Calculated properties

According to hybrid DFT (HSE06), the PdSr<sub>2</sub>Ba<sub>3</sub> (100) surface (Immm, #71) (8.7 Å slab) (remark: doubtful: it includes the strain energy of another functional's geometry) has a surface energy of 0.40 J/m².
At the DFT (r2SCAN) level, the B<sub>4</sub>PAs<sub>2</sub>Sb (11-20) surface (R3m, #160) (8.5 Å slab) shows a surface energy of 1.35 J/m².
At the hybrid DFT (HSE06) level, the (101) surface of Mg4AgGa5 (P4/mmm) (8.9 Å film) (remark: doubtful: it includes the strain energy of another functional's geometry) shows a surface energy of 0.75 J/m².
At the r2SCAN+SOC level, the NiRh (100) surface (I4<sub>1</sub>/amd, #141) (3.6 Å slab) (remark: doubtful: it includes the strain energy of another functional's geometry) shows a surface energy of 2.33 J/m².
At the N12 level, the TiPo (10-10) surface (P6<sub>3</sub>/mmc, #194) (6.5 Å slab) (remark: doubtful: it includes the strain energy of another functional's geometry) shows a surface energy of 0.14 J/m².
At the DFT-PBEsol level, the ZnCd<sub>2</sub>SSe<sub>2</sub> (110) surface (Cmc2<sub>1</sub>, #36) (18.6 Å slab) shows a surface energy of 0.75 J/m².
According to hybrid DFT (HSE06), the Bi<sub>2</sub>Ba<sub>4</sub>S (100) surface (C2/m, #12) (12.3 Å slab) has a surface energy of 0.53 J/m².
At the DFT (r2SCAN) level, the CeSbTe (001) surface (P4/nmm, #129) (9.0 Å slab) shows a surface energy of 0.31 J/m².
According to BLYP, the In<sub>2</sub>Y<sub>3</sub>Sr (110) surface (Pmc2<sub>1</sub>, #26) (9.3 Å slab) (remark: doubtful: it includes the strain energy of another functional's geometry) has a surface energy of 0.76 J/m².
At the DFT-PBEsol level, the SnLi<sub>2</sub>K<sub>2</sub>Te<sub>4</sub> (110) surface (Fmm2, #42) (4.3 Å slab) shows a surface energy of 0.25 J/m².
According to DFT (r2SCAN), the (100) surface of Fe4Pt2Pd2Ni (C2/m) (21.5 Å film) has a surface energy of 2.04 J/m².
At the hybrid DFT (HSE06) level, the Ti<sub>2</sub>MgC (11-20) surface (R-3m, #166) (9.2 Å slab) (remark: doubtful: it includes the strain energy of another functional's geometry) shows a surface energy of 2.30 J/m².
At the DFT (r2SCAN) level, the orthorhombic perovskite HfCaS<sub>3</sub> (100) surface (3.5 Å slab) shows a surface energy of 1.05 J/m².
At the DFT (r2SCAN) level, the (100) surface of LaIr2Al2 (P4/nmm) (12.8 Å film) shows a surface energy of 1.64 J/m².
At the MS-PBEl level, the (10-10) surface of Y3PS2 (P-3m1) (13.5 Å film) (remark: doubtful: it includes the strain energy of another functional's geometry) shows a surface energy of 1.12 J/m².
At the hybrid DFT (HSE06) level, the Sn<sub>2</sub>Au (001) surface (C2/c, #15) (8.6 Å slab) (remark: doubtful: it includes the strain energy of another functional's geometry) shows a surface energy of 0.57 J/m².
At the HSE12s level, the (010) surface of Nb2Ni2GeSi (Pmc21) (14.2 Å film) (remark: doubtful: it includes the strain energy of another functional's geometry) shows a surface energy of 2.67 J/m².
According to hybrid DFT (HSE06), the InRh<sub>5</sub>Ta<sub>4</sub> (110) surface (P4/mmm, #123) (4.1 Å slab) (remark: doubtful: it includes the strain energy of another functional's geometry) has a surface energy of 2.29 J/m².
At the DFT (LDA) level, the Ga<sub>5</sub>Mg (110) surface (C2/m, #12) (3.7 Å slab) (remark: doubtful: it includes the strain energy of another functional's geometry) shows a surface energy of 0.82 J/m².
According to hybrid DFT (HSE06), the CoNbGe (001) surface (Pnma, #62) (10.6 Å slab) (remark: doubtful: it includes the strain energy of another functional's geometry) has a surface energy of 3.07 J/m².
At the WC level, the Y<sub>2</sub>TeSe (110) surface (P4mm, #99) (14.5 Å slab) (remark: doubtful: it includes the strain energy of another functional's geometry) shows a surface energy of 0.47 J/m².
At the MACE-MPA-0 (machine-learned potential) level, the VTiC (110) surface (I-42d, #122) (9.7 Å slab) shows a surface energy of 2.95 J/m².
According to Tersoff (force field), the SiO<sub>2</sub> (001) surface (P2<sub>1</sub>/c, #14) (4.1 Å slab) has a surface energy of 1.84 J/m². Experiment gives SiO2 (amorphous) a mean surface energy of 0.259 J/m² (296 K, heat of solution).
At the HSE12s level, the (100) surface of FeCoGa (I4mm) (5.7 Å film) (remark: doubtful: it includes the strain energy of another functional's geometry) shows a surface energy of 1.58 J/m².